DFT results

TlScCr2O8 in P-3m1 by r²SCAN → formation energy -2.18 eV/atom
Nb6WPd in I4/mmm by r²SCAN → volume 17.4 Å³/atom
La2Pd5Ag in I4/mmm by r²SCAN → field gradient Vzz (La) -1.93 ×10²¹ V/m², field gradient's asymmetry (La) 0.33, quadrupole coupling size (La) 9.61 MHz, highest NQR line (La) 2.04 MHz, field gradient Vzz (Ag) -10.3 ×10²¹ V/m², field gradient's asymmetry (Ag) 0.00
Mn3Pd4Ge in I4/mmm by r²SCAN → formation energy -0.48 eV/atom
Ta3Se8Br6 in P-1 by r2SCAN+rVV10 → states at the Fermi level 0.057 per eV per atom
Nb2NiRh3 in Cmmm by r²SCAN → formation energy -0.44 eV/atom
La3FeAu in C2/m by r²SCAN → mean Bader basin volume (La) 28.9 Å³, mean Bader basin volume (Fe) 23.3 Å³, mean Bader basin volume (Au) 34.4 Å³
K2Sn(OH)6 in R-3 by HSE → calculated band gap 5.73 eV
PrRuSn in Pnma by r²SCAN → states at Fermi level with spin-orbit coupling 0.59 per eV per atom
Ti6CuGa2 in P-62m by r²SCAN → volume 16.2 Å³/atom
MnP2O6 in C2/c by r2SCAN+U → other spins edge below the valence band top 0.06 eV, other spins edge above the conduction band bottom 0.23 eV
Bi3Sb2Te2 in C2/m by r2SCAN+rVV10 → electrons per atom (filled shells, Bi 6s) 1.9, band centre from the Fermi level (filled shells, Bi 6s) -11.38 eV, electrons per atom (filled shells, Bi 6p) 2.8, electrons per atom (filled shells, Sb 5s) 1.7, band centre from the Fermi level (filled shells, Sb 5s) -9.54 eV, electrons per atom (filled shells, Sb 5p) 3.3
NaAuIn2 in Cmcm by r²SCAN → resistivity times mean free path along worst axis 26.7 ×10⁻¹⁶ Ω m²
ZrP2O6F2 in P-3m1 by r2SCAN with spin–orbit coupling → r2SCAN gap with the coupling 4.81 eV
YbRuIrGe2 in I-4m2 by r²SCAN → quadrupole coupling size (Ge) 25.5 MHz, highest NQR line (Ge) 4.19 MHz
NiSeO2 in P1 by r2SCAN+U shifted to the HSE06 gap → refractive index at 589 nm (at 42° from c) 2.23, refractive index at 589 nm (at 12° from a) 2.36, refractive index at 589 nm (at 37° from b) 2.47
Sc3InO in Cmcm by r²SCAN → field gradient Vzz (In) 3.73 ×10²¹ V/m², field gradient's asymmetry (In) 0.52, quadrupole coupling size (In) 69.7 MHz, highest NQR line (In) 11.4 MHz, field gradient Vzz (O) -2.89 ×10²¹ V/m², field gradient's asymmetry (O) 0.02
Cu8Au4Ge in Pmm2 by r²SCAN → states at the Fermi level per eV per atom of its element (Cu 3d) 0.11, states at the Fermi level per eV per atom of its element (Au 5d) 0.087, states at the Fermi level per eV per atom of its element (Ge 4s) 0.088, states at the Fermi level per eV per atom of its element (Ge 4p) 0.61
ZrO(SO4) in Pnma by r²SCAN → distance to the next valence band 0.00 eV
La6AgGa5 in Immm by r²SCAN → reflectance (450 nm) 58 %, reflectance (550 nm) 61 %, reflectance (633 nm) 60 %, reflectance (650 nm) 60 %
C19H14O2 in P-1 by r2SCAN+rVV10 → electron density of states mass 2.2 m_e, effective density of conduction states at 300 K 8.1e+19 per cm³, distance to the next conduction band 0.18 eV, hole mass 11 m_e, hole density of states mass 9.5 m_e, effective density of valence states at 300 K 7.3e+20 per cm³
Rb5Re2N6 in C2/c by r²SCAN → mean Bader basin volume (Rb) 28.1 Å³, mean Bader basin volume (Re) 14.8 Å³, mean Bader basin volume (N) 21.2 Å³
Cs3Tl(SeO4)2 in P-3m1 by r²SCAN → mean Bader charge (Cs) 0.90 e, mean Bader charge (Tl) 0.87 e, mean Bader charge (Se) 2.91 e, mean Bader charge (O) -1.17 e
Ni2ScAsO6 in R3 by r2SCAN+U shifted to the HSE06 gap → onset of direct absorption at 1 per μm 4.91 eV, calculated onset above band gap 0.27 eV, onset of direct absorption at 10 per μm 5.18 eV, direct absorption at 589 nm 0.00 per μm, efficiency of an ideal solar cell 0.5 μm thick by direct absorption 0.0 %
In2SnSe4 in P-42m by r2SCAN+rVV10 → field gradient Vzz (Se) -19.6 ×10²¹ V/m², field gradient's asymmetry (Se) 0.30
LaNi2Ga2 in I4/mmm by r²SCAN → states at the Fermi level per eV per atom of its element (La 5d) 1.07, states at the Fermi level per eV per atom of its element (La 4f) 0.095, states at the Fermi level per eV per atom of its element (Ni 3d) 0.75, states at the Fermi level per eV per atom of its element (Ga 4s) 0.057, states at the Fermi level per eV per atom of its element (Ga 4p) 0.65
wurtz-stannite Ag2CdSnS4 by r2SCAN+rVV10 → electrons per atom (filled shells, Ag 4d) 9.8, band centre from the valence band top (filled shells, Ag 4d) -3.05 eV, electrons per atom (filled shells, Cd 4d) 10, band centre from the valence band top (filled shells, Cd 4d) -8.36 eV, electrons per atom (filled shells, Sn 5s) 1.2, band centre from the valence band top (filled shells, Sn 5s) -8.94 eV
K2LiCrCl6 in P-3m1 by r2SCAN+U+rVV10 → quadrupole coupling size (Li) 0.042 MHz, highest NQR line (Li) 0.021 MHz, field gradient Vzz (Cr) -0.079 ×10²¹ V/m², field gradient's asymmetry (Cr) 0.02, quadrupole coupling size (Cr) 0.286 MHz, highest NQR line (Cr) 0.143 MHz
C14H10IN in Cc by r2SCAN with spin–orbit coupling → valence spin splitting 3 meV, conduction spin splitting 4 meV
Lu4Zr3O12 in P1 by r²SCAN → bulk modulus 185 GPa
LiCe2I6 in P-1 by r2SCAN+rVV10 → volume 40.3 Å³/atom
MnIrSe4 in P2/m by r2SCAN+rVV10 → sizes of spin moments (with spin-orbit coupling, Mn) 3.34 μB